Computed values

compound  space group  system  theory  remark  result
RbHf$_5$N$_6$  #164  face: (0 1 4)  r2SCAN  -  share of the equilibrium shape on its main form of face 66 %; elongation of the equilibrium shape 1; sphericity of the equilibrium shape 0.61; formation energy of a 5 nm particle -1.603 eV per atom; share of the equilibrium shape on {014} 34 %
Cs$_{18}$Br$_{19}$  #10  -  r2SCAN+rVV10  -  share of the equilibrium shape on its main form of face 62 %; flatness of the equilibrium shape 3.11; elongation of the equilibrium shape 1.01; formation energy of a 5 nm particle -1.925 eV per atom
Y$_{10}$O$_9$(O$_2$)$_6$  #1  -  r2SCAN+rVV10  -  share of the equilibrium shape on its main form of face 28 %
CsLa$_{12}$Zn$_6$Ge$_5$AsO$_{13}$  #11  -  r2SCAN  -  share of the equilibrium shape on its main form of face 55 %; elongation of the equilibrium shape 1.1; formation energy of a 5 nm particle -2.263 eV per atom
Mg2Pt3O6(OH)4  R-3  -  r2SCAN  with most of the surface rearranged  share of the equilibrium shape on its main form of face 83 %; flatness of the equilibrium shape 1; elongation of the equilibrium shape 3.43
CsY$_3$Zr$_5$N$_9$  #156  -  r2SCAN+rVV10  -  share of the equilibrium shape on its main form of face 74 %; formation energy of a 5 nm particle -1.731 eV per atom; sphericity of the equilibrium shape 0.57
RbHf$_7$Nb$_2$N$_{10}$  #166  -  r2SCAN  -  share of the equilibrium shape on its main form of face 68 %; formation energy of a 5 nm particle -1.516 eV per atom; sphericity of the equilibrium shape 0.65
KTlZn$_2$(BO$_3$)$_2$  #2  -  r2SCAN  -  share of the equilibrium shape on its main form of face 75 %; flatness of the equilibrium shape 4.88; elongation of the equilibrium shape 1.4; formation energy of a 5 nm particle -1.934 eV per atom
CsSc13Hf6S32  P2/m  -  r2SCAN+rVV10  -  share of the equilibrium shape on its main form of face 79 %; flatness of the equilibrium shape 6.95; elongation of the equilibrium shape 1.06; formation energy of a 5 nm particle -1.960 eV per atom
Sc$_4$AsSe$_3$  #139  -  r2SCAN+rVV10  97% if the elements aren't told apart  share of the equilibrium shape on its main form of face 63 %
ScNb$_2$N$_3$  #12  -  r2SCAN  100% if the elements aren't told apart  share of the equilibrium shape on its main form of face 67 %
yttrium metaborate  #1  -  r2SCAN  -  share of the equilibrium shape on its main form of face 31 %
BaRhIn  P21/c  -  r2SCAN+rVV10  -  share of the equilibrium shape on its main form of face 26 %; mean surface energy of the equilibrium shape 0.82 J/m²; formation energy of a 5 nm particle -0.295 eV per atom; sphericity of the equilibrium shape 0.93
SnK2RbBS5  No. 8  -  r2SCAN+rVV10  -  share of the equilibrium shape on its main form of face 23 %
Zr2Sc2NaC3Cl2  No. 166  -  r2SCAN+rVV10  -  share of the equilibrium shape on its main form of face 50 %; elongation of the equilibrium shape 1; sphericity of the equilibrium shape 0.75; formation energy of a 5 nm particle -1.271 eV per atom
MgZr$_3$N$_4$  #139  -  r2SCAN  95% if the elements aren't told apart  share of the equilibrium shape on its main form of face 62 %
GaTiW$_3$Si$_8$N$_{16}$  #187  -  r2SCAN  -  share of the equilibrium shape on its main form of face 95 %; flatness of the equilibrium shape 41.52; elongation of the equilibrium shape 1; sphericity of the equilibrium shape 0.19
Sc$_8$InSe$_6$S$_6$  #164  -  r2SCAN  -  share of the equilibrium shape on its main form of face 80 %; flatness of the equilibrium shape 8.62; elongation of the equilibrium shape 1
Na$_2$MgAl$_{10}$O$_{16}$F$_2$  #156  -  r2SCAN  -  share of the equilibrium shape on its main form of face 66 %; elongation of the equilibrium shape 1
Fe2CoGe  Cmcm  -  r2SCAN  57% if the elements aren't told apart  share of the equilibrium shape on its main form of face 38 %
La$_3$O$_3$(O$_2$)$_2$  #12  -  r2SCAN  -  share of the equilibrium shape on its main form of face 89 %; elongation of the equilibrium shape 1.39
Cs$_2$K$_2$Mg$_3$F$_{10}$  #139  -  r2SCAN  -  share of the equilibrium shape on its main form of face 74 %; flatness of the equilibrium shape 5.34; elongation of the equilibrium shape 1; formation energy of a 5 nm particle -3.437 eV per atom
TlGd$_4$Al$_3$Ta$_2$O$_{16}$  #7  -  r2SCAN+rVV10  -  share of the equilibrium shape on its main form of face 69 %
Cs$_2$K$_2$Ge$_3$Ta$_2$SiO$_{15}$  #1  -  r2SCAN  -  share of the equilibrium shape on its main form of face 73 %; elongation of the equilibrium shape 1.09
RbHf4N5  R-3m  -  r2SCAN+rVV10  -  share of the equilibrium shape on its main form of face 57 %; elongation of the equilibrium shape 1; sphericity of the equilibrium shape 0.68
Rb$_7$Al$_6$Si$_6$  #69  -  PBEsol  -  share of the equilibrium shape on its main form of face 78 %; elongation of the equilibrium shape 1.07
RbSc$_3$Ti$_2$N$_6$  #164  -  r2SCAN  -  share of the equilibrium shape on its main form of face 55 %; elongation of the equilibrium shape 1; sphericity of the equilibrium shape 0.74; formation energy of a 5 nm particle -1.655 eV per atom
Cs$_{12}$Br$_{13}$  #12  -  r2SCAN+rVV10  -  share of the equilibrium shape on its main form of face 48 %; elongation of the equilibrium shape 1.12
RbLa$_3$Hf$_4$Sb$_2$Te$_2$O$_{24}$  #1  -  r2SCAN  -  share of the equilibrium shape on its main form of face 21 %
Ba2B2O5  P21  -  r2SCAN  -  share of the equilibrium shape on its main form of face 43 %; flatness of the equilibrium shape 1.86